Simulation summary

| Formula | Space group | Theory | c-axis hole effective mass [mₑ] | Hole effective mass along b [mₑ] | Effective mass of holes in the a direction [mₑ] |
|---|---|---|---|---|---|
| orthorhombic FrCuO | Cmcm, #63 | r2SCAN+rVV10 | 0.29 | 6.4 | 8.0 |